We ran DFT-r2SCAN on the hexagonal YInO3 (11-20) surface (No. 185) and found that its ionization potential is 5.95 eV. When the MgPt2Ga2 (0 1 0) surface (No. 59) is calculated with DFT-r2SCAN, the electron work function is 4.25 eV.